1. chromium–hafnium neutral-atom pair in isolation, unrestricted formalism, lowest electronic state obtained: scalar-relativistic MP2 (remark: unlike r2SCAN's) net number of unpaired spins (0.35 Å apart) 0.00
2. interstitial carbon impurity at the (011) twin interface in C54 TiSi<sub>2</sub>, 0.88 solute atoms per nm², with a the shortest axis and c the longest: DFT (r2SCAN) (remark: not checked against measurements) segregation energy from the same sort of site in bulk TiSi2 (negative if bound) (most stable site) -0.14 eV
3. gaseous Mo(MeCp)(CO)2, name: dicarbonyl(methylcyclopentadienyl)molybdenum: ωB97M-V//ωB97X-D3(BJ) Mo 4d share of the extra electron's orbital in the relaxed anion 65 %, C 2p share of the extra electron's orbital in the relaxed anion 22 %, O 2p share of the extra electron's orbital in the relaxed anion 9 %, root-mean-square radius of the extra electron's orbital in the relaxed anion 1.9 Å
4. a-In–Ga–Zn–O with cation ratio In:Ga:Zn = 2:1:3, O atom (bonded to 2 In and 2 Zn at 1.94 to 2.28 Å), defect-free, melt-quenched sample 1: HSE06 on r2SCAN geometries (remark: such values missed their lab check; a learned potential made the glass) quadrupole coupling C_Q of ¹⁷O 1.66 MHz